First-principles data

We ran PBEsol on an interstitial C solute at the [001] Σ5 (210) symmetric tilt grain boundary in L1₂-structured Al3Sc (area per solute atom of 1.12 nm²) (remark: not checked against measurements) and found that its segregation energy from an interstitial site in bulk Al3Sc (negative if bound) (most stable site) is -0.37 eV.
When a Ga atom (bonded to 4 O; 3.08 Å from the defect) at interstitial H (charge +1; as a hydroxyl; nearest metals Ga at 2.4 Å, Zn at 2.5 Å, Ga at 3.1 Å, In at 3.2 Å and Zn at 3.7 Å) in In-Ga-Zn oxide (amorphous, 3:2:1 metal atomic ratio) is calculated with r2SCAN (remark: not checked against measurements; a learned potential made the glass; without the cell's charged background, about 0.2 eV higher per unit of positive charge; with the core hole its sign may differ), the initial-state Ga 1s binding-energy shift (relative to its element's mean in the defect-free film) is -0.56 eV and the initial-state Ga 1s binding-energy shift (relative to the same atom without the defect) is 0.09 eV.